Zr<sub>2</sub>AuB<sub>2</sub> (Cmmm, orthorhombic), (110) surface, 12.2 Å thick film by DFT-r2SCAN → mean distance to the nearest neighbour 2.228 Å, distance between the film's outermost nuclei 11.28 Å, shortest distance between two atoms 1.675 Å
MgLa<sub>2</sub>Y (C2/m, monoclinic), (100) surface, 5.2 Å thick film by DFT-r2SCAN → mean distance to the nearest neighbour 3.317 Å, distance between the film's outermost nuclei 2.771 Å, shortest distance between two atoms 3.250 Å